Computed values

AuInMg, (110)-oriented slab, ca. 9 Å thick / PBEsol / DOS within ~0.2 eV of E$_F$: 0.392 states/eV per atom
monoclinic Mn$_2$Se$_4$Ti [No. 8] / LDA / magnetic moment: 1.31 μ_B/atom
orthorhombic ordered Mg$_{2.5}$Zn$_{0.5}$N$_2$ [No. 59], substitutional As on the N site (AsN) (6-fold site), on 1 of 16 sublattice sites / HSE06 / theoretical largest energy gap near the Fermi level: 1.528 eV / theoretical HOMO-LUMO gap: 1.528 eV
monoclinic BeHg$_4$SSe$_3$Te [No. 5] / B1WC (remark: doubtful: it includes the strain energy of another functional's geometry) / mixing energy relative to BeHg$_4$Se$_3$Te$_2$ and BeHg$_4$Se$_3$S$_2$ in the Imm2 structure: -0.683 meV atom⁻¹
trigonal Mo$_3$Nb$_4$V$_2$ [No. 164], (10$\bar{1}$0) surface plane, film 3.9 angstroms in thickness / HISS / electron work function: 4.03 eV
orthorhombic Al$_3$Cu$_2$Sr [No. 63], substitutional Sn on the Al site (SnAl) (7-fold site), on 1 of 12 sublattice sites / r2SCAN / cell length a: 10.57 Å / cell parameter along the b axis: 8.180 Å / lattice parameter c: 5.165 Å / average nearest-neighbor distance at the 7-coordinate dopant site: 2.756 Å / relative change in volume per atom: 1.762 %
Ba3In2Bi4 [C2/m] / HSE06 (remark: doubtful: it includes the strain energy of another functional's geometry) / formation energy per atom: -0.77 eV/atom
orthorhombic ordered K$_{0.5}$Li$_{0.5}$Br [No. 63], (010) surface plane, film 7.2 angstroms in thickness / HSE06 / average nearest-neighbor distance ⟨d$_{NN}$⟩: 2.684 Å / film thickness (nucleus to nucleus): 5.821 Å / shortest interatomic distance: 2.433 Å
Ga2AlP2Sb [Imm2], (100) surface, 8.0 Å film / LDA (remark: doubtful: it includes the strain energy of another functional's geometry) / surface energy: 0.79 J/m2
orthorhombic Al$_5$PRu$_6$ [No. 71], (001) surface plane, film 12.5 angstroms in thickness / r2SCAN+D3(BJ)-ATM / DOS within ~0.2 eV of E$_F$: 0.747 states/eV per atom
orthorhombic ordered Cd$_{0.6}$Zn$_{0.4}$S$_{0.8}$Te$_{0.2}$ [No. 44], neutral Te-on-Zn antisite (TeZn) (next to 4 S), 30-atom supercell, referenced to the pure elements / AM05 (remark: doubtful: it includes the strain energy of another functional's geometry) / formation energy E$_f$: 2.78 eV
monoclinic BrRhTe [No. 11], isolated sheet, number of layers: 1 / HSE12s / valence band maximum below the vacuum level: 6.59 eV
triclinic AgBrCl$_3$Cu [No. 1] / r2SCAN+D3(BJ) (remark: doubtful: the cells may be in different spin or electronic states, so their differences needn't come from the stated change) / average nearest-neighbor distance ⟨d$_{NN}$⟩: 2.311 Å / mean separation ⟨d⟩ between silver and its 4 closest neighbors: 2.529 Å / mean separation ⟨d⟩ between copper and its 4 closest neighbors: 2.281 Å
tetragonal Ag$_4$CuIn [No. 123], (110) surface plane, film 6.3 angstroms in thickness / HISS / electron work function: 4.24 eV
hexagonal N$_2$ScTa [No. 194], (11$\bar{2}$0) surface plane, film 4.6 angstroms in thickness / PBEsol / electron work function: 3.44 eV
orthorhombic potassium cyanide (KCN) [No. 59], (001) surface plane, film 21.1 angstroms in thickness / MVS / electron affinity: 1.48 eV